Simulation summary

Q: What does DFT-r2SCAN give for Y5Sn4 (Cmce)?
A: The room-temperature resistivity is 60.4 micro-ohm cm.

Q: What does DFT-r2SCAN give for tetragonal Pt3Cd2 (P4/m)?
A: The room-temperature resistivity is 12.5 micro-ohm cm.

Q: What does DFT-PBEsol give for orthorhombic MgTi4N5 (Immm)?
A: The room-temperature resistivity is 27.0 micro-ohm cm.

Q: What does DFT-r2SCAN give for rhombohedral ordered PmMg1.5Hg1.5 (R3m)?
A: The room-temperature resistivity is 25.3 micro-ohm cm.